First-principles data

TcNa₄O₅ (space group I4, #79), Mn_Na, substitution level 1/12 by DFT-r2SCAN → lattice constant a 6.970 Å, lattice constant c 5.120 Å, mean distance from the doped site to its 6 nearest neighbours 2.091 Å, change in volume per atom -0.250 %
CoSrO₆At (space group P312, #149) by DFT-r2SCAN → lattice constant a 5.151 Å, lattice constant c 5.454 Å